crystal; space group; system; theory; remark; result
Ge–H bond oxidation in Ge(GeH3)3-H (Ge cluster model) by aqueous HO2⁻; -; 3 further explicit waters, etchant at 1 mol/L, one-step oxidation; ωB97M-V/SMD//B3LYP-D4; "this method missed its lab check; probably too high, as this functional overestimates saddles with a long O-O bond; ωB97M-V's barriers for Ge and SiGe are far above those from measured etch rates"; "effective activation Gibbs energy at 25 °C (maximum rise above the lowest preceding minimum, reactants included) 127.7 kJ/mol; log10 k (Eyring, per bond, k in s⁻¹, 25 °C, 1 M etchant) -9.6; log_10 of the per-bond second-order Eyring rate constant (M⁻¹ s⁻¹) at 25 °C in the dilute limit -9.6"
HfZrO4; Pc; Ti migration by the interstitial mechanism, an ordered alloy, path: the lowest for long-range travel along one line, charge +2; HSE06; "depends on the cell's size; a change of spin could lower the barrier; a rival form or path lies close; not checked against measurements"; migration volume (positive if pressure raises the barrier) 3.6 Å^3
RuAl; Pm-3m, No. 221; unsupported (110) film with a thickness of 1.05 nm, made, 5 atomic layers, with 7.9 O atoms/nm² adsorbed in an ordered layer on the top face, 300 K, current along [1-10]; RPBE on rescaled r²SCAN geometries; "not checked against measurements; functionals differ widely on its moments"; "ballistic conductance per unit width G/W 10.6 G₀/nm; G_ballistic/A 0.770 ×10¹⁵ S/m²; ballistic conductance per area normalized to the bulk value 0.580; conductivity normalised by its bulk value at the same constant τ 0.361; ballistic conductance normalized to the clean-film value in the same crystallographic direction 0.849"
MgAl2O4 spinel; Fd-3m, No. 227; Cl_i, with the pure elements as reservoirs; rev-vdW-DF2 with HSE06 band edges; "a lower state may be missing; not converged with the cell's size; not checked against measurements"; "energy of defect formation with the Fermi level at the gap centre 6.17 eV; equilibrium charge state for a mid-gap Fermi level 1 e"
Co; P63/mmc; cleavage through a sheet of Sn on Co sites in the (0001) plane, 4.78 Sn per nm² or 1 per 4 primitive cells of the plane, neutral cell, cut between atomic planes 1.98 Å apart; PBEsol; -; "maximum local magnetic moment at a rigid opening of 2.2 Å 1.79 Bohr magnetons; largest magnetic moment on any atom after complete rigid separation 1.79 Bohr magnetons"
an O vacancy near the interface of amorphous HfO2 on amorphous SiO2; -; 1.5 Å into the amorphous SiO2 from interface 1, total charge 0, reaction: the O vacancy + H2 → 2 H on its cations; r2SCAN; "one path at one site in one model; the H2 is bound to the site; not checked against measurements"; "forward activation energy 0.12 eV; reverse barrier 0.83 eV; reaction energy (negative = exothermic) -0.70 eV"
AlN; -; V_Al, net spin 3 μB at charge 0 and 2 μB at charge -1; HISS; such values missed their lab check; "Eem^vert (e⁻ capture, initial q = 0) 3.35 eV; E_opt (vertical), electron photoionization to the conduction band from charge -1 4.99 eV; vertical PL energy, valence band hole captured by the defect at q = -1 1.63 eV; vertical photoionisation energy for hole release from charge state 0 3.27 eV"
cubic CaF2; -; N_F; r²SCAN with HSE06 band edges; such peaks were too low in GaN; peak photon energy emitted if hole capture by the -1 charge state is radiative 4.18 eV
amorphous Ga-Zn-O with Ga:Zn = 1:5; -; "Zn atom (bonded to 4 O; 3.99 Å from the defect) at an O vacancy holding one H (charge +1; as H on metal; the missing O was bonded to 2 Ga and 1 Zn; nearest metals Ga at 1.7 Å, Zn at 1.8 Å, Ga at 3.0 Å, Zn at 3.5 Å and Zn at 3.5 Å)"; r2SCAN; "not checked against measurements; a learned potential made the glass; includes a lasting rearrangement of the glass; without the cell's charged background, about 0.2 eV higher per unit of positive charge; with the core hole its sign may differ"; "initial-state Zn 1s core-level binding energy shift relative to the Zn average in the defect-free film -0.09 eV; initial-state zinc 1s core-electron binding energy minus that of the same atom without the defect 0.30 eV"
asymmetric 52.2° grain boundary (3 -4 0)/(2 -11 10) (Σ75) in bcc Mo; -; -; PBEsol + Landauer transport; the same calculation in r2SCAN missed its lab check; "resistance-area product 0.906 fΩ m²; mean electron reflection probability for incidence from the (3 -4 0) grain 52.8 %; mean electron reflection probability for incidence from the (2 -11 10) grain 52.1 %; Landauer conductance per unit area 0.5787 ×10¹⁵ S/m²"
reaction SnH3I(g) → SnH2I(g) + H(g); -; -; r²SCAN-D4//ωB97X-D3(BJ); not checked against measurements; ΔE_diss(0 K) 2.95 eV
CH2C(O)CHC(CH)O on N/Rh(111) at an N precoverage of 4.0 atoms/nm²; -; 1.01 nm² cell; optB88-vdW//rev-vdW-DF2; the same calculation in rev-vdW-DF2 missed its lab check on clean surfaces; "energy of formation from CH4(g), H2O(g) and H2(g) 5.93 eV; ΔE_ads relative to the clean surface (positive = weaker adsorption) 0.46 eV"
clean (111) surface of copper; -; "reaction [C2H5S]* + Ru(EtCp)2 → EtCp* + [C2H5S]Ru(EtCp) (Ru(EtCp)2 = bis(ethylcyclopentadienyl)ruthenium) at a full inhibitor layer of ethanethiol (bound by EtSH → C2H5S* + ½ H2; 6.1 per nm²), 1.48 nm² cell, gas at 10 Pa"; transition-state theory on optB88-vdW//r²SCAN+rVV10; "not checked against measurements; a higher saddle may lie on the way; a surface atom is drawn up, over an unknown barrier; an inhibitor lifts off the surface, over an unknown barrier; from a constrained structure, not a true saddle; with estimated vibrations"; "Arrhenius activation energy for reaction from the adsorbed state (250 °C) 3.39 eV; log10(k/s⁻¹) from the adsorbed state at 250 °C -18.8; log10 of the reaction probability at 250 °C -36.1"
complexation equilibrium [Ba(H2O)9]²⁺(aq) + C6H5O7³⁻(aq) ⇌ [Ba(C6H5O7)(H2O)5]⁻(aq) + 4 H2O; -; ligand, in any protonation state: citrate; ωB97M-V/C-PCM//B3LYP-D4 with no outer waters; the same calculation in ωB97M-V/SMD missed its lab check; binding constant expressed as log10 K at 25 °C 16.1
h-BN; -; nearest-neighbor H_i–V_B pair, at the measured lattice, charge -1, C2v symmetry; HSE06; -; "d(H–N) at the defect 1.021 Å; H...N separation between the hydrogen of the defect and the closest acceptor it points towards 1.862 Å"
CuAu-I ordered InGaAs2; P-4m2; vacancy of Ga, net spin 1 μB at charge -2 and 0 μB at charge -3; HISS; such values missed their lab check; "E_opt (vertical), electron photoionization to the conduction band from charge -3 0.40 eV; vertical PL energy, valence band hole captured by the defect at q = -3 0.54 eV"
am-Al2O3 with a surface F concentration of 7.2 at./nm²; -; "surface Al atom (bonded to F and 3 O; 1.6 Å below the adsorbate-free surface's top heavy atom) beside intact adsorbed AlCl3, coverage 0.90 per nm²"; r²SCAN ΔSCF on r²SCAN+rVV10 geometries; "its lab check passed, but had no case like this; one small patch, and a learned potential made the glass; the surface is metastable, as it has a lower form; its calibration, in a metal, may not carry over; a bond of the surface opens"; Al 2p3/2 XPS peak position on a binding-energy scale zeroed at the adsorbate-free surface's vacuum level and calibrated with one measured line 81.00 eV
GaN(10-10), with one NH2 on each top Ga and one H on each top N; -; "C atom (in C6H6N; bonded to N and 2 C) of the adsorbed product of the step NH2* + aniline → NHPh* + NH3, coverage 1.01 per nm²"; r²SCAN+rVV10; the product may have lower forms; "d(C–N) 1.39 Å; minimum C–C bond length 1.40 Å; maximum C–C bond length 1.41 Å; vertical position with respect to the top non-H surface atom prior to adsorption 1.2 Å"
gas-phase dissociation WO2Et2⁻ → WO2Et⁻ (rearranged) + C2H5; -; -; ωB97M-V//ωB97X-D3(BJ); not checked against measurements; E_diss at 0 K 1.44 eV
loss of one Si atom from Si(NC4H8) to give NC4H8 in the gas phase; -; ligand: pyrrolidino; r²SCAN-D4//ωB97X-D3(BJ); not checked against measurements; ΔE_diss(0 K) 3.73 eV
free-standing (001) slab of polar orthorhombic (Pca21) HfO2 with 3 cation layers; -; polar axis c, with 1 × (F⁻ added on the positive face and O replaced by F on the negative face) per 26 Å² cell; HSE06 on r²SCAN+rVV10 geometries; "this method missed its lab check; the k-mesh can miss a band edge"; "ionization energy from the bulk VBM at the positive polar surface 7.63 eV; IP (bulk VBM, P⁻ surface) 9.05 eV"
180° domain boundary on (10-10) in wurtzite Al0.833Ca0.083Si0.083N; -; the zigzag inversion boundary IDB*, one random arrangement of 216 sites; r²SCAN on r²SCAN+rVV10 geometries; not checked against measurements; "wall energy 232 mJ/m²; mean Eb for domain wall motion by one step, wall kept flat 545 mJ/m²"
amorphous In-Ga-Zn oxide (In:Ga:Zn = 10:1:1); -; O atom (bonded to 3 In at 2.10 to 2.20 Å), defect-free, quenched sample 4; HSE06 on r²SCAN geometries; "such values missed their lab check; a learned potential made the glass"; electric quadrupole coupling constant C_Q of the O-17 nucleus 5.50 MHz
gaseous ZnHF⁻; -; doublet, anion of: fluorohydridozinc; ωB97X-D3(BJ); -; "Hirshfeld charge of the zinc atom -0.22 e; Hirshfeld charge of the hydrogen atom -0.26 e; Hirshfeld charge of the fluorine atom -0.52 e; spin population (Hirshfeld) of the zinc atom 0.83; spin population (Hirshfeld) of the hydrogen atom 0.12; spin population (Hirshfeld) of the fluorine atom 0.05"